## NO₅SiTm₂Y in Cmc2₁
r²SCAN results
mass per unit volume: 7.24 g/cm^3
ΔE vs. competing phases: 30 meV atom⁻¹

## Cl₄Cs₅Hg in P4/mmm
r2SCAN+rVV10 results
mass per unit volume: 4.65 g/cm^3
ΔE vs. competing phases: 34 meV atom⁻¹
cohesive energy: 2.88 eV/atom
electronic DOS g(E_F): 0.23 per eV per atom

## Na₂O₁₂Sn₂W₃ in I2₁3
r²SCAN results
mass per unit volume: 4.95 g/cm^3
ΔE vs. competing phases: 70 meV atom⁻¹
cohesive energy: 5.60 eV/atom

## Cu2Pt2Ru3IrO16 in Imm2
r²SCAN results
mass per unit volume: 8.43 g/cm^3
cohesive energy: 4.65 eV/atom
electronic DOS g(E_F): 0.323 per eV per atom

## Ba2SrTa2O5N2 in I4/mmm
r²SCAN results
mass per unit volume: 7.62 g/cm^3
ΔE vs. competing phases: 82 meV atom⁻¹
cohesive energy: 6.44 eV/atom

## B2 GaNi in Pm3̄m
r²SCAN results
mass per unit volume: 8.95 g/cm^3
cohesive energy: 4.11 eV/atom
electronic DOS g(E_F): 0.40 per eV per atom

## CdCu₂Ge₄S₁₀ in I4̄2d
r²SCAN results
mass per unit volume: 3.86 g/cm^3
ΔE vs. competing phases: 31 meV atom⁻¹
cohesive energy: 3.58 eV/atom

## BaO₄SrTi in P4/nmm
r²SCAN results
mass per unit volume: 5.53 g/cm^3
ΔE vs. competing phases: 13 meV atom⁻¹
cohesive energy: 6.13 eV/atom

## Cu₂LiTi₃ in P4/nmm
r2SCAN+rVV10 results
mass per unit volume: 5.07 g/cm^3
ΔE vs. competing phases: 42 meV atom⁻¹
cohesive energy: 4.17 eV/atom
electronic DOS g(E_F): 0.44 per eV per atom

## Sc2AuGa in Fm-3m
r²SCAN results
mass per unit volume: 7.69 g/cm^3
ΔE vs. competing phases: 26 meV atom⁻¹
cohesive energy: 4.32 eV/atom
electronic DOS g(E_F): 0.48 per eV per atom

## MgO₂V in I4₁/amd
r2SCAN+U results
mass per unit volume: 4.58 g/cm^3

## NdN (neodymium mononitride) in F4̄3m
r²SCAN results
mass per unit volume: 6.30 g/cm^3
expt.: NdN (Fm-3m): density 7.7 g/cm³ (X-ray density)

## Nb3Ni2Si in Fd-3m
r²SCAN results
mass per unit volume: 8.12 g/cm^3
ΔE vs. competing phases: 56 meV atom⁻¹
electronic DOS g(E_F): 0.72 per eV per atom

## AlNaO₄Si in I4̄
r²SCAN results
mass per unit volume: 2.54 g/cm^3
ΔE vs. competing phases: 7 meV atom⁻¹
cohesive energy: 5.92 eV/atom
expt.: AlNaO4Si (nepheline, P63): density 2.6 g/cm³ (printed as specific gravity)

## MgPdTeO6 in P-31c
r²SCAN results
mass per unit volume: 5.83 g/cm^3
ΔE vs. competing phases: -13 meV atom⁻¹
cohesive energy: 4.14 eV/atom

## orthorhombic perovskite yttrium cobaltite
r2SCAN+U results
mass per unit volume: 6.35 g/cm^3

## C₄Sn₃Ta₂Ti₄ in P6₃/mmc
r²SCAN results
mass per unit volume: 8.45 g/cm^3
ΔE vs. competing phases: 11 meV atom⁻¹
cohesive energy: 6.49 eV/atom
electronic DOS g(E_F): 0.41 per eV per atom

## FeO₇SbY₂ in Imma
r2SCAN+U results
mass per unit volume: 5.79 g/cm^3
ΔE vs. competing phases: -2 meV atom⁻¹
expt.: FeO7SbY2 (pyrochlore, Fd-3m): density 5.811 g/cm³ (powder, calculated from X-ray cell)

## N₇O₂Zr₈ in R3̄m
r²SCAN results
mass per unit volume: 6.86 g/cm^3
cohesive energy: 7.18 eV/atom
electronic DOS g(E_F): 0.268 per eV per atom

## CuCrO₄ (copper chromate) in C2/c
r2SCAN+U+rVV10 results
mass per unit volume: 4.21 g/cm^3
ΔE vs. competing phases: -24 meV atom⁻¹

## C₇Sc₆Ta₂ in C2/m
r²SCAN results
mass per unit volume: 6.14 g/cm^3
ΔE vs. competing phases: 34 meV atom⁻¹
cohesive energy: 6.93 eV/atom
electronic DOS g(E_F): 0.29 per eV per atom

## Zn35PtTe36 in Pmm2
r2SCAN+rVV10 results
mass per unit volume: 5.82 g/cm^3
ΔE vs. competing phases: 28 meV atom⁻¹
cohesive energy: 2.66 eV/atom
electronic DOS g(E_F): 0.08 per eV per atom

## Bi₂MoO₆ in P4̄2₁m
r2SCAN+rVV10 results
mass per unit volume: 7.53 g/cm^3
ΔE vs. competing phases: 51 meV atom⁻¹
cohesive energy: 4.86 eV/atom
expt.: Bi2MoO6 (γ, koechlinite, Pca21): density 8.26 g/cm³ (pycnometry)

## Mn4AlSi3N8 in P1
r²SCAN results
mass per unit volume: 4.28 g/cm^3
ΔE vs. competing phases: 60 meV atom⁻¹
cohesive energy: 5.30 eV/atom
electronic DOS g(E_F): 0.22 per eV per atom